Task: estimate the DFT-r2SCAN result for tantalum substituting for titanium (Ta_Ti) (site 1 of 3) in trigonal As2C2HfTi3 (P3m1) (site fraction 1/12).
Answer: density of states within about 0.4 eV of the Fermi energy 0.505 states/eV per atom

Q: What does DFT-PBEsol give for tetragonal AgCl6CuTl2 (I4/mmm)?
A: The single-crystal elastic constant C33 is 38.40 GPa, the single-crystal elastic constant C44 is 7.14 GPa, the polycrystalline Poisson's ratio ν (Hill average) is 0.358, the longitudinal wave velocity of the polycrystalline aggregate is 2.874 km/s, the polycrystalline transverse sound velocity is 1.352 km/s and the ΘD (elastic) is 158.5 K.

Task: estimate the DFT-r2SCAN result for F substituting for O (5-fold site) in MgCu2O3 (Pmmn) (8.33% F).
Answer: density of states within about 0.4 eV of the Fermi energy 0.378 states/eV per atom

Task: estimate the r2SCAN+SOC result for a neutral Ca vacancy in Ca2PdZn3Al4 (P-4m2) (30-atom cell) (remark: doubtful).
Answer: density of states within about 0.4 eV of the Fermi energy 0.460 states/eV per atom

Q: What does r2SCAN+D3(BJ)-ATM give for a neutral gold vacancy (V_Au) in orthorhombic AuBiCa (Cmc2_1) (24-atom simulation cell) (remark: doubtful: the average over energy may be far from the value at the Fermi level itself, and can even change the other way)?
A: The density of states within about 0.4 eV of the Fermi energy is 0.154 states/eV per atom.

Task: estimate the PBEsol+DMFT result for a neutral V-on-Al antisite in ZnVAlO4 (Imma) (28-atom cell).
Answer: max. long-lived d moment (PM state) 1.942 μB and largest instantaneous d-electron local moment 2.151 μB

Q: What does DFT-r2SCAN give for the (10-10) surface of La2Rh3Ge (P63/mmc) (14.6 Å film)?
A: The WF is 2.90 eV.

Q: What does DFT-r2SCAN give for monoclinic CdHg3Te4 (Pc)?
A: The enthalpy of formation is -0.28 eV atom⁻¹.

Q: What does DFT-HSE06 give for copper substituting for cobalt (Cu_Co) (site 1 of 2) in orthorhombic Co2SiY5 (Fmmm) (site fraction 1/8)?
A: The ΔE_sub is -0.89 eV.

Q: What does DFT-PBEsol give for rubidium substituting for barium (Rb_Ba) in tetragonal BaBr5CsLi2 (P4/mmm) (site fraction 1/4)?
A: The unit-cell parameter a is 5.221 angstrom, the c lattice constant is 10.14 angstrom, the ⟨dNN⟩ (dopant site, 8-fold coordination) is 3.394 angstrom and the volumetric strain based on volume per atom is 0.534 %.

Task: estimate the optB88-vdW result for orthorhombic Cr5V (Cmmm).
Answer: density of states within about 0.4 eV of the Fermi energy 0.664 states/eV per atom

Q: What does HSE12s give for TiRh2Si (I4/mmm)?
A: The density of states within about 0.4 eV of the Fermi energy is 0.161 states/eV per atom.